orthorhombic MoTi3N2 (Imm2)
functional: PET-OMat-S (machine-learned potential)
lowest optical-branch frequency at the BZ center (negative for an imaginary mode): 158.7 cm-1

La3ScGe3 (P-6m2)
functional: DFT (PBE)
lowest optical-branch frequency at the BZ center (negative for an imaginary mode): 63.70 cm-1